Q: What does r2SCAN give for Y3Fe2Al4 in P-1?
A: The d ln M/d ln V is 0.74 and the inverse volume compressibility is 82.0 GPa.

Task: estimate the r2SCAN result for TiCuSn in P6_3mc.
Answer: d ln M/d ln V 13.8 and inverse volume compressibility 90.9 GPa

Task: estimate the r2SCAN result for FeGe3 in P-1.
Answer: d ln M/d ln V 10.4 and inverse volume compressibility 76.6 GPa

Q: What does r2SCAN give for Sc5NSe4 in I4/m?
A: The d ln M/d ln V is 0.87 and the inverse volume compressibility is 85.0 GPa.

Q: What does r2SCAN give for Sc6Zr2O in C2/m?
A: The d ln M/d ln V is 1.00 and the inverse volume compressibility is 73.2 GPa.

Q: What does r2SCAN give for Ta2CoAl3 in P63/mmc?
A: The d ln M/d ln V is 2.96 and the inverse volume compressibility is 179 GPa.

Task: estimate the r2SCAN+rVV10 result for Ba2RhPtN in P4/mmm.
Answer: d ln M/d ln V 2.15 and inverse volume compressibility 69.2 GPa

Task: estimate the r2SCAN result for Y5ScCu4 in P4/mmm.
Answer: d ln M/d ln V 0.15 and inverse volume compressibility 65.6 GPa

Q: What does r2SCAN give for V5Pt4Ga in P4/mmm?
A: The d ln M/d ln V is 3.21 and the inverse volume compressibility is 195 GPa.

Task: estimate the r2SCAN result for Y5C in R-3m.
Answer: d ln M/d ln V 0.74 and inverse volume compressibility 49.3 GPa

Q: What does r2SCAN give for La2CoAgN in P4/mmm?
A: The d ln M/d ln V is 1.17 and the inverse volume compressibility is 89.8 GPa.

Q: What does r2SCAN give for Nb5Cr4Fe in P4/mmm?
A: The d ln M/d ln V is 3.63 and the inverse volume compressibility is 183 GPa.